Calculated properties

monoclinic Ag2Au9Ni [C2/m, No. 12] by mBEEF -> density of states within about 0.4 eV of the Fermi level 0.411 states/eV per atom
Ag12Ga3Sn [P4/mmm] by HSE06 -> density of states within about 0.4 eV of the Fermi level 0.265 states/eV per atom
hexagonal Al4CoU [P-62m, No. 189] by r2SCAN (remark: doubtful) -> density of states within about 0.4 eV of the Fermi level 0.613 states/eV per atom, spin polarisation near the Fermi level 29.11 %, largest spin moment on one atom 1.992 μB
tetragonal GeIrNb [P-42m, No. 111] by r²SCAN+D3(BJ) -> density of states within about 0.4 eV of the Fermi level 0.226 states/eV per atom
orthorhombic Ba3Mn2O7 [Imm2, No. 44] by MVS -> density of states within about 0.4 eV of the Fermi level 0.249 states/eV per atom, spin polarisation near the Fermi level 80.40 %, largest spin moment on one atom 2.980 μB
trigonal CSi4Sn [P3m1, No. 156], (0001) in-plane biaxial strain of -1% by rev-vdW-DF2 -> density of states within about 0.4 eV of the Fermi level 0.235 states/eV per atom, energy relative to the unstrained cell 1.589 meV/atom, mean in-plane stress, positive in tension -1.448 GPa
monoclinic Al2GaIn5Sb8 [Cm, No. 8], (001) in-plane biaxial strain of +3% by PBEsol -> density of states within about 0.4 eV of the Fermi level 0.406 states/eV per atom, mean in-plane stress, positive in tension 1.764 GPa
tetragonal Ni3PtTa8 [P422, No. 89] by r²SCAN-L -> density of states within about 0.4 eV of the Fermi level 0.862 states/eV per atom